DFT results

tetragonal MoWPt3Au3 (I4mm, no. 107); EAM (force field); atomic volume: 17 A^3/atom
A-type Y2O3; r2SCAN meta-GGA; harmonic average of the effective mass of holes over crystal directions: 0.948 mₑ
hexagonal HfRuB (P-62m, no. 189); SevenNet-0 (machine-learned potential) (remark: doubtful: it relaxed to a cell whose proportions differ from the given one's by over 8%); formation energy per atom: -0.8 eV atom⁻¹
tetragonal Th2SbO2I (P4mm, no. 99), I-site Te (Te_I), 1 of 4 replaced; PET-MAD-S 1.6 (machine-learned potential); energy of substitution: 0.4 eV
trigonal SnTiS4 (P-3m1, no. 164), S-site As (As_S) (next to 3 Ti), with 6.25% arsenic; HSEsol (remark: doubtful: a missing or small moment may come from starting with too little spin, or none); calculated largest spacing between adjacent energy levels near the Fermi level: 0.388 eV; calculated energy gap between occupied and unoccupied states: 0.000 eV; total spin moment ms of the cell: 0.000 μ_B; highest spin moment of any atom: 0.000 μ_B
B1 InP(110), 5.8 Å thick layer; GGA-PBEsol; surface energy per unit area: 0.9 J/m^2 [expt.: InP (F-43m): surface energy = 0.86 J/m² ((110) face, fracture surface energy)]
monoclinic Ga3Al2AsSb4(010) (Cm, no. 8), 4.3 Å thick layer; rev-vdW-DF2; E_vac − E_VBM: 5.0 eV
cubic ordered Ba0.75Sr0.25F2 (Pm-3m, no. 221); DFT-LDA; atomic volume: 18 A^3/atom
MnVBi2 (P-3m1); DFT-LDA; total magnetic moment per atom: 1.4 Bohr magnetons per atom
Sn3SSeTe (P3m1); MACE-MPA-0 (machine-learned potential); atomic volume: 28 A^3/atom
W2Se3Te (Pmc21); PBE+D3(BJ); atomic volume: 21 A^3/atom
rhombohedral ZnTiSb2 (R3m, no. 160); PET-OMat-S+D3(BJ) (machine-learned potential); formation energy per atom: 0.0 eV atom⁻¹
hexagonal RuIr (P-6m2, no. 187), neutral H interstitial defect (H_i), in the iridium-rich limit, using a cell of 36 atoms; SevenNet-l3i5 (machine-learned potential); energy of formation: 1.1 eV
orthorhombic CdS (Imm2, no. 44), Cd-site Mn (Mn_Cd), doped at 1 in 16, biaxially strained by -1% in the (110) plane; RPBE; energy of substitution: -0.2 eV
AgSc, (110) film, about 7 Å thick, with La for the outermost Sc; GGA-PBEsol; workfunction: 2.7 eV
monoclinic TiVS4 (P2/m, no. 10), 2D sheet, 2-layer-thick film; PBE+D3(BJ); mean NN distance: 2.365 Å; thickness t measured between outermost atomic centres: 8.543 Å; average layer spacing d_avg: 5.592 Å
rhombohedral K2HCl (R-3m, no. 166); GGA-PBE; harmonic average of the effective mass of holes over crystal directions: 4.989 mₑ; G_Hill: 8.99 GPa; isotropic Young's modulus in the Voigt–Reuss–Hill (VRH) scheme: 22.44 GPa; elastic stiffness constant C11: 25.08 GPa; elastic stiffness constant C12: 9.31 GPa
monoclinic FeTi2S2Se2 (C2/m, no. 12); MACE-MPA-0 (machine-learned potential); compression modulus: 54 GPa
trigonal Hf2TiC3(10-10) (P-3m1, no. 164), 11.1 Å thick layer; DFT-LDA; workfunction: 3.9 eV
monoclinic Pt2Ni3(001) (C2/m, no. 12), 12.6 Å thick layer; GGA-PBE; workfunction: 4.8 eV
Ni2In3 (P-3m1), (10-10) surface, 3.8 Å film; GGA-PBEsol; mean NN distance: 2.479 Å; film thickness (nucleus to nucleus): 2.811 Å; shortest interatomic distance d_min: 2.392 Å
monoclinic HfCoNiSi2(010) (C2/m, no. 12), 3.7 Å thick layer; r2SCAN meta-GGA; mean NN distance: 2.299 Å; film thickness (nucleus to nucleus): 2.810 Å; shortest interatomic distance d_min: 2.185 Å
monoclinic SiC (Cm, no. 8), Si-site Al (Al_Si) (site 6 of 6), 1 of 12 replaced; GGA-PBEsol (remark: doubtful: the moment doesn't fit the electron count, so bands are partly filled on this k-mesh); calculated largest spacing between adjacent energy levels near the Fermi level: 0.323 eV; calculated energy gap between occupied and unoccupied states: 0.000 eV [expt.: undoped SiC (hexagonal, P63mc): band gap = 2.86 eV (single crystal)]
MoSeTe (P-6m2), Bi substituting for Te, 1 in 8; r2SCANh (remark: doubtful); calculated energy gap between occupied and unoccupied states: 0.000 eV